Calculated properties

compound	case	method	remark	mean length of the stretching bonds [Å]
α-cristobalite SiO2(101) with 4.9 single silanols per nm²	band of the O-H stretch of weakly hydrogen-bonded OH bonded to Si (the higher in wavenumber of 2 such; one mode per cell) at the reacting site after the step O-SiMe3* + BCl3 → O-BCl2* + SiMe3Cl (earlier: SiMe3(NMe2) binds at O-H and loses NMe2 as HNMe2), 1.6 nm² cell	rev-vdW-DF2	the product may have lower forms	0.972